Simulation summary

gaseous LaCl2(NCO), name: dichloro(isocyanato)lanthanum by G0W0@ωB97X-D3(BJ)//ωB97X-D3(BJ) (remark: not checked against measurements) → IE of occupied level 7, numbered from the top with degenerate levels merged 15.5 eV, IE of occupied level 8, numbered from the top with degenerate levels merged 17.2 eV, IE of occupied level 9, numbered from the top with degenerate levels merged 23.5 eV, IE of occupied level 10, numbered from the top with degenerate levels merged 27.1 eV, IE of occupied level 11, numbered from the top with degenerate levels merged 27.5 eV, IE of occupied level 12, numbered from the top with degenerate levels merged 27.7 eV
gaseous NO2, name: nitrogen dioxide by G0W0@ωB97X-D3(BJ)//ωB97X-D3(BJ) (remark: not checked against measurements) → IE of occupied level 7, numbered from the top with degenerate levels merged 19.0 eV, IE of occupied level 8, numbered from the top with degenerate levels merged 19.3 eV, IE of occupied level 9, numbered from the top with degenerate levels merged 19.5 eV, IE of occupied level 10, numbered from the top with degenerate levels merged 19.6 eV, IE of occupied level 11, numbered from the top with degenerate levels merged 21.4 eV, IE of occupied level 12, numbered from the top with degenerate levels merged 22.4 eV
gaseous SiMe2(NHtBu), name: (tert-butylamido)dimethylsilicon by G0W0@ωB97X-D3(BJ)//ωB97X-D3(BJ) (remark: not checked against measurements) → IE of occupied level 7, numbered from the top with degenerate levels merged 12.2 eV, IE of occupied level 8, numbered from the top with degenerate levels merged 12.4 eV, IE of occupied level 9, numbered from the top with degenerate levels merged 13.2 eV, IE of occupied level 10, numbered from the top with degenerate levels merged 13.6 eV, IE of occupied level 11, numbered from the top with degenerate levels merged 13.9 eV, IE of occupied level 12, numbered from the top with degenerate levels merged 14.3 eV
gaseous IrCl2Br, name: bromodichloroiridium by G0W0@ωB97X-D3(BJ)//ωB97X-D3(BJ) (remark: not checked against measurements) → IE of occupied level 7, numbered from the top with degenerate levels merged 11.5 eV, IE of occupied level 8, numbered from the top with degenerate levels merged 12.1 eV, IE of occupied level 9, numbered from the top with degenerate levels merged 12.3 eV, IE of occupied level 10, numbered from the top with degenerate levels merged 12.6 eV, IE of occupied level 11, numbered from the top with degenerate levels merged 12.7 eV, IE of occupied level 12, numbered from the top with degenerate levels merged 12.9 eV